DFT results

With r2SCAN+rVV10, we obtain for the reaction Si-Si + HBr → Si-Br + H-Si of one molecule with one Si-Si bond in hydrogenated amorphous Si network (H12Si108) in which 10% of the atoms are H (at one 2.43 Å bond picked for a low product, with the attacked Si bonded to 4 Si, and the leaving Si to 4 Si at angles of 62°, 91° and 119° to the bond, in the product) (remark: a learned potential made the glass; the molecule falls apart with no barrier) an attacked silicon to leaving silicon distance of 3.48 angstrom, a distance from the molecule-derived Br to the attacked Si site of 2.26 angstrom, a d(Br_molecule–H_transferred) of 5.74 angstrom and a distance between the leaving-group silicon and the transferring hydrogen of 1.50 angstrom.